Calculations on chalcopyrite silver aluminum sulfide (211) with DFT-r2SCAN yield a surface formation energy of 0.66 J m-2.
With DFT-r2SCAN, we obtain for inverse Heusler Fe2CoSi (111) a surface formation energy of 2.56 J m-2.
With r²SCAN+rVV10, we obtain for Ag2CdSiTe3S (010) (Cm) (remark: perhaps lowered by a distortion) a surface formation energy of 0.50 J m-2.
With DFT-r2SCAN, we obtain for Li3Sc5O8 (01-15) (R-3m) a surface formation energy of 1.20 J m-2.
Calculations on tetragonal strontium nickel molybdate (100) with DFT-r2SCAN yield a surface formation energy of 1.10 J m-2.
Calculations on 1T-palladium diselenide (0001) with DFT-r2SCAN yield a surface formation energy of 0.11 J m-2.
With r²SCAN+rVV10, we obtain for the (001) surface of HfCu (Cmcm) a surface formation energy of 2.26 J m-2.
Calculations on Pd4Au5 (411) (I4/mmm) with DFT-r2SCAN yield a surface formation energy of 1.34 J m-2.
Calculations on Ca2TiO4 (011) (Pbam) with DFT-r2SCAN yield a surface formation energy of 1.07 J m-2.
Calculations on the (10-1) surface of Ba2Cu2ThS5 (C2/m) with r²SCAN+rVV10 yield a surface formation energy of 0.55 J m-2.
With DFT-r2SCAN, we obtain for CaLa4Si3O13 (12-30) (P63) (remark: perhaps lowered by a distortion) a surface formation energy of 1.29 J m-2.
With DFT-r2SCAN, we obtain for Zr5TaC6 (10-1) (C2/m) a surface formation energy of 1.65 J m-2.
Calculations on the (11-1) surface plane of Na2C2O4 (sodium oxalate) (P21/c) with r²SCAN+rVV10 yield a surface formation energy of 0.39 J m-2.
With DFT-r2SCAN, we obtain for X1-gadolinium oxyorthosilicate (10-2) a surface formation energy of 0.94 J m-2.
Calculations on MgCd3Se4 (103) (I-42m) with r²SCAN+rVV10 yield a surface formation energy of 0.69 J m-2.
Calculations on the (20-1) surface of In2Ti2O7 (C2/m) with DFT-r2SCAN yield a surface formation energy of 1.11 J m-2.
Calculations on Sc2Si (103) (Pnma) with r²SCAN+rVV10 yield a surface formation energy of 1.69 J m-2.
With r²SCAN+rVV10, we obtain for AuSb3 (10-14) (R-3m) a surface formation energy of 0.53 J m-2.
With r²SCAN+rVV10, we obtain for the (301) surface of SmIrSb (Pnma) a surface formation energy of 1.46 J m-2.
With DFT-r2SCAN, we obtain for the (111) surface plane of keutschite (AgCu2AsS4) (remark: may be polar) a surface formation energy of 0.39 J m-2.
With DFT-r2SCAN, we obtain for Mg3WO6 (11-1) (P21/c) a surface formation energy of 1.26 J m-2.
Calculations on Cs2PSe5 (11-1) (P-1) with r²SCAN+rVV10 yield a surface formation energy of 0.23 J m-2.
With DFT-r2SCAN, we obtain for NbAl2 (012) (Pnma) a surface formation energy of 1.93 J m-2.
With DFT-r2SCAN, we obtain for the (01-15) surface of Er2Fe3Al (R-3m) a surface formation energy of 1.60 J m-2.